Computed values

Si at the Σ9 (111)/(-1-15)[1-10] asymmetric tilt grain boundary in fcc Cu, one solute atom per 1.00 nm² by RPBE (remark: the same calculation in r2SCAN missed its lab check) -> solute binding energy at the most stable site relative to a substitutional site in bulk Cu, negative if bound -0.21 eV